First-principles data

| formula | space group | method | result |
|---|---|---|---|
| Sc3RhIn3Ge2 | P-62m | r²SCAN | In 5p electron count per atom (filled states) 2.2; centre of gravity of the occupied In 5p states with respect to the Fermi energy -3.91 eV; Ge 4s electron count per atom (filled states) 1.3; centre of gravity of the occupied Ge 4s states with respect to the Fermi energy -9.34 eV; Ge 4p electron count per atom (filled states) 3.2; centre of gravity of the occupied Ge 4p states with respect to the Fermi energy -3.39 eV |
| Eu2H3Br | P-3m1 | r²SCAN | Br 4p electron count per atom (filled states) 5.3; bromine 4p band centre (filled states only, valence band top at zero) -6.42 eV |
| Rb3YAc2Se6 | C2/m | r2SCAN+rVV10 | Rb 4p electron count per atom (filled states) 6.0; rubidium 4p band centre (filled states only, valence band top at zero) -10.10 eV; Y 4d electron count per atom (filled states) 1.7; Ac 6d electron count per atom (filled states) 1.8; Ac 5f electron count per atom (filled states) 0.5; actinium 5f band centre (filled states only, valence band top at zero) -1.98 eV |
| C14H14BrF3O2 | P-1 | r2SCAN+rVV10 | Br 4p electron count per atom (filled states) 5.0; bromine 4p band centre (filled states only, valence band top at zero) -2.46 eV; F 2p electron count per atom (filled states) 5.1; fluorine 2p band centre (filled states only, valence band top at zero) -6.25 eV |
| YbTcRhSi2 | I-4m2 | r²SCAN | Yb 5d electron count per atom (filled states) 1.8; centre of gravity of the occupied Yb 5d states with respect to the Fermi energy -3.93 eV; Yb 4f electron count per atom (filled states) 13.6; centre of gravity of the occupied Yb 4f states with respect to the Fermi energy -0.60 eV; Tc 4d electron count per atom (filled states) 6.4; centre of gravity of the occupied Tc 4d states with respect to the Fermi energy -2.12 eV |
| CaNi9Sn2 | P4/mbm | r²SCAN | Ni 3d electron count per atom (filled states) 8.9; centre of gravity of the occupied Ni 3d states with respect to the Fermi energy -2.14 eV; Sn 5s electron count per atom (filled states) 1.5; centre of gravity of the occupied Sn 5s states with respect to the Fermi energy -8.30 eV; Sn 5p electron count per atom (filled states) 3.1; centre of gravity of the occupied Sn 5p states with respect to the Fermi energy -4.21 eV |
| Er2Os3Ga10 | P4/mbm | r²SCAN | Er 5d electron count per atom (filled states) 2.3; centre of gravity of the occupied Er 5d states with respect to the Fermi energy -3.00 eV; Os 5d electron count per atom (filled states) 7.1; centre of gravity of the occupied Os 5d states with respect to the Fermi energy -2.50 eV; Ga 4s electron count per atom (filled states) 1.0; centre of gravity of the occupied Ga 4s states with respect to the Fermi energy -7.15 eV |
| ordered TiTa0.5Nb2.5 | I4/mmm | r²SCAN | Ti 3d electron count per atom (filled states) 2.8; centre of gravity of the occupied Ti 3d states with respect to the Fermi energy -1.25 eV; Ta 5d electron count per atom (filled states) 4.0; centre of gravity of the occupied Ta 5d states with respect to the Fermi energy -1.63 eV; Nb 4d electron count per atom (filled states) 4.3; centre of gravity of the occupied Nb 4d states with respect to the Fermi energy -1.64 eV |
| NbWMo6 | P4/mmm | r²SCAN | Nb 4d electron count per atom (filled states) 4.1; centre of gravity of the occupied Nb 4d states with respect to the Fermi energy -2.60 eV; W 5d electron count per atom (filled states) 4.8; centre of gravity of the occupied W 5d states with respect to the Fermi energy -2.93 eV; Mo 4d electron count per atom (filled states) 5.2; centre of gravity of the occupied Mo 4d states with respect to the Fermi energy -2.77 eV |
| Ni(NO3)2·6H2O | P-1 | r2SCAN+U+rVV10 | N 2p electron count per atom (filled states) 1.8; nitrogen 2p band centre (filled states only, valence band top at zero) -7.79 eV; H 1s electron count per atom (filled states) 0.4; hydrogen 1s band centre (filled states only, valence band top at zero) -7.26 eV; Ni 3d electron count per atom (filled states) 8.2; nickel 3d band centre (filled states only, valence band top at zero) -1.95 eV |
| CdAl2Br8 | C2/m | r2SCAN+rVV10 | Cd 4d electron count per atom (filled states) 10; cadmium 4d band centre (filled states only, valence band top at zero) -7.37 eV; Al 3p electron count per atom (filled states) 1.6; Br 4p electron count per atom (filled states) 5.4; bromine 4p band centre (filled states only, valence band top at zero) -1.55 eV |
| CaLa2FeO6 | C2/m | r2SCAN+U | O 2p electron count per atom (filled states) 4.9; oxygen 2p band centre (filled states only, valence band top at zero) -2.23 eV |